DFT results

crystal, system, method, remark, "defect-induced Ti 2p BE shift in the initial-state approximation (one atom, 2.4 Å from the defect center) [eV]", "defect-induced Hf 4f BE shift in the initial-state approximation (one atom, 2.4 Å from the defect center) [eV]", "defect-induced Ti 2p BE shift in the initial-state approximation (one atom, 2.5 Å from the defect center) [eV]", "defect-induced Hf 4f BE shift in the initial-state approximation (one atom, 2.6 Å from the defect center) [eV]", "defect-induced Ti 2p BE shift in the initial-state approximation (one atom, 2.6 Å from the defect center) [eV]", "defect-induced O 1s BE shift in the initial-state approximation (one atom, 2.7 Å from the defect center) [eV]"
TiN(111)/o-Hf0.5Zr0.5O2/TiN(111) heterostructure with extra O at an areal density of 5.6 nm⁻², "Cl on O's site (1.5 Å into the orthorhombic Hf0.5Zr0.5O2 from the electrode's outer plane that the polarization points towards; nearest its centre are Cl at 0.0 Å, Ti at 2.4 Å and Hf at 2.4 Å) in a stack", PBEsol on r2SCAN geometries, atoms' shifts narrowly missed their lab check; one small model of the interface; the oxide has a head-to-head domain wall, -0.40, 0.12, -0.28, -0.20, -0.19, 0.04